Crystal, System, Functional, Remark, Mean segregation energy E_seg per antisite atom referenced to a substitutional site in bulk RuAl (negative = favorable) [eV]
Al substituting for Ru at the asymmetric 52.2° grain boundary (3 -4 0)/(2 -11 10) (Σ75) in CsCl-type RuAl, "lowest arrangement found, 1.5 antisite atoms per nm²", RPBE, not checked against measurements, -1.18